Formula & Symmetry & Case & Functional & Density of states within about 0.4 eV of the Fermi energy [states/eV per atom] \\
\hline
BaSrPtGe & #160 & - & optB88-vdW & 0.796 \\
TiSn$_3$S$_4$Te$_4$ & #12 & neutral interstitial Te (Te$_{\mathrm{i}}$), 36-atom supercell & r²SCAN & 0.383 \\